Computed values

| compound | space group | system | method | remark | X-ray absorption cross section at the first maximum of the carbon K edge from the Bethe–Salpeter equation [Mb] |
|---|---|---|---|---|---|
| La(CN2)F | Cmcm | - | the Bethe-Salpeter equation for an X-ray absorption spectrum (on r2SCAN's bands) | - | 10.4 |
| rhombohedral Al4C3 | - | - | the Bethe-Salpeter equation for an X-ray absorption spectrum (on r2SCAN's bands) | at one of C's 2 sites | 2.17 |
| C2Cl4F2 | Pnma | element: C | the Bethe-Salpeter equation for an X-ray absorption spectrum (on r2SCAN's bands) | at one of C's 2 sites | 13.8 |
| Al4C2SeS | P3m1 | - | the Bethe-Salpeter equation for an X-ray absorption spectrum (on r2SCAN's bands) | - | 2.50 |
| Al2CS | I-42d | - | the Bethe-Salpeter equation for an X-ray absorption spectrum (on r2SCAN's bands) | - | 2.90 |
| CSe2 | Cmce | - | the Bethe-Salpeter equation for an X-ray absorption spectrum (on r2SCAN's bands) | - | 12 |
| smithsonite (ZnCO3) | R-3c | - | the Bethe-Salpeter equation for an X-ray absorption spectrum (on r2SCAN's bands) | - | 8.80 |
| HgC4F6 | P-1 | - | the Bethe-Salpeter equation for an X-ray absorption spectrum (on r2SCAN's bands) | at one of C's 2 sites | 7.00 |
| C6H2F4 | P21/c | - | the Bethe-Salpeter equation for an X-ray absorption spectrum (on r2SCAN's bands) | at one of C's 3 sites | 5.20 |